[r2SCAN] cubic PrH₂ (remark: 4f moments left out): net spin moment = 0.00 μ_B/atom
[r2SCAN] AcTe (space group Pm-3m): net spin moment = 0.34 μ_B/atom
[r²SCAN+rVV10] Ga₂GeTe (space group I4̄2d): net spin moment = 0.00 μ_B/atom
[r²SCAN+U] ZrTi2O3 (space group P-62m): net spin moment = 0.00 μ_B/atom